{"formula": "CdBaSi", "sg": "No. 194", "xc": "r²SCAN", "volume [Å^3/atom]": 29.9}
{"formula": "YCaLiF₆", "sg": "No. 143", "xc": "r²SCAN", "net spin moment [μ_B/atom]": 0.00}